compound, symmetry, system, functional, remark, surface energy γ [J/m^2]
AuAg5, P-62m, "(10-10) surface, 17.1 Å film", HSE, doubtful: it includes the strain energy of another functional's geometry, 0.86
BaAuZn2Si, I4mm, "(100) surface, 6.6 Å film", LDA, -, 1.24
YCu2Zn, "Pnma, #62", "(100)-oriented surface, 3.4 Å slab", LDA, doubtful: it includes the strain energy of another functional's geometry, 1.93
Zr2TiO6, "P4_2/mnm, #136", "(100)-oriented surface, 4.8 Å slab", rigid-ion Morse (force field), -, 2.25
Rb3Mn2Br7, I4/mmm, "(100) surface, 7.9 Å film", GGA-PBEsol, not the ground state, 0.16
TaCu2Al, P4/mmm, "(110) surface, 6.1 Å film", optB88-vdW, doubtful: it includes the strain energy of another functional's geometry, 2.04
Ta2Ru3, "I4/mmm, #139", "(110)-oriented surface, 6.7 Å slab", r²SCAN, -, 2.59
DyMn2Ge2, "I4/mmm, #139", "(100)-oriented surface, 3.9 Å slab", PBEsol+SOC, -, 1.79